DFT results

r²SCAN gives Hf(Co) in fluorite-type cobalt disilicide (space group No. 225) (remark: not checked against measurements) a lowest eigenvalue of the elastic dipole tensor (positive for lattice expansion) of 6.8 eV, a second-largest principal component of the elastic dipole tensor (positive if the defect expands the lattice) of 26.9 eV and a maximum eigenvalue of the elastic dipole tensor Pij (positive = expansive) of 26.9 eV.
r2SCAN + T-matrix and Boltzmann transport predicts that H on O's site in alpha-Ga2O3 (space group R-3c) (charge +1, no free-carrier scattering, 1e20 defects/cm³) (remark: this method missed its lab check on dopants that give free carriers; the defect's scattering is probably a little low) has a lattice thermal conductivity perpendicular to the c axis at room temperature of 15.0 W/(m·K) and a c-axis lattice thermal conductivity κL at room temperature of 15.9 W/(m·K).
HSE06 gives tetragonal dimolybdenum boride (space group No. 140) (r2SCAN structure) (remark: the lattice has imaginary phonons at 295 K in one or more functionals) a ⟨vF⟩ of 6.13 ×10⁵ m/s.
ωB97M-V on a saddle from the learned potential OrbMol-v2 predicts that the formation of In(N(CH3)2)F2 and SiH3F from InF3 and SiH3N(CH3)2 by gas-phase ligand exchange (remark: not checked against measurements; DFT didn't confirm this saddle) has a saddle-point electronic energy on the singlet PES relative to the reactant asymptote of -99.0 kJ/mol.
ωB97X-D3(BJ) gives gaseous RuFCl (name: chlorofluororuthenium) a harm. freq. (mode 1/4, ascending) of 92 cm^-1, a harm. freq. (mode 2/4, ascending) of 95 cm^-1, a harm. freq. (mode 3/4, ascending) of 397 cm^-1 and a harm. freq. (mode 4/4, ascending) of 633 cm^-1.
HSE06 on r2SCAN+rVV10 geometries gives wurtzite GaN co-doped with Ca (16.7% of cation sites) and Ta (8.33% of cation sites) (stress-free, one quasi-random Ga36Ca8Ta4N48 cell, uniform polarization reversal through the layered hexagonal structure) (remark: not checked against measurements) a polarisation switching barrier of 333.4 meV per formula unit.
PBE0-D3(BJ)//ωB97X-D3(BJ) predicts that the gas-phase electron-impact dissociative ionization WF5(OH) + e⁻ → OH⁺ + WF5 + 2e⁻ (remark: not checked against measurements) has a thermochemical threshold Eth(0 K) of 17.01 eV.
PW6B95-D3(BJ)//ωB97X-D3(BJ) gives an intermediate in the gas-phase formation of YHCl2 and BH2Cl from YCl3 and BH3 via ligand exchange (singlet, with both the old and the new bonds) (remark: not checked against measurements) a ΔH_298 with respect to the isolated reactants of -125.6 kJ/mol.
RPBE//rev-vdW-DF2 predicts that CH3CCH* → CH3CC* + H* on the Si-terminated NbSi2(10-12) surface (remark: not checked against measurements) has a reaction energy with each species adsorbed separately of 0.04 eV.
r²SCAN predicts that I at a vacancy trap site in cubic iridium (space group No. 225) (I next to 12 Ir) has an I vibrational energy ħω (lowest of three modes, frozen host lattice) of 12 meV, an intermediate ħω of the three localized I modes in a rigid host lattice of 12 meV and a ħω_max of the three I modes (fixed host) of 12 meV.
r2SCAN+rVV10//rev-vdW-DF2 predicts that the reaction Al(CH3CH(CH2)CH3)3Cl* + TiCl3* → Al(CH3CH(CH2)CH3)2Cl* + Ti(CH3CH(CH2)CH3)Cl3* on Al-terminated γ-TiAl(110) (remark: the same calculation in rev-vdW-DF2 missed its lab check; the energy of spin polarization is rev-vdW-DF2's; the slab's lower magnetic state isn't used) has an E_act vs. separately adsorbed reactants of 0.58 eV.
r2SCAN-D4//ωB97X-D3(BJ) gives gaseous Zr(MeCp)⁺ (triplet, cation of: (methylcyclopentadienyl)zirconium) (remark: the singlet is spin-contaminated, so the true gap is probably about twice this) a relative electronic energy of the singlet (triplet = 0) of 0.16 eV.